RPBE gives a (1 0 3)-oriented surface of YNi2P2 [#139] an adsorption energy of whole N2 in RPBE of -0.15 eV. RPBE predicts that the (10-10) surface of OsB [P-6m2] has an adsorption energy of whole N2 in RPBE of -0.64 eV. RPBE gives a (0 0 1)-oriented surface of Os5ZnSi4 [#123] an adsorption energy of whole N2 in RPBE of -0.86 eV. RPBE gives a (0 1 0)-oriented surface of Hf3BN2 [#71] an adsorption energy of whole N2 in RPBE of -0.21 eV.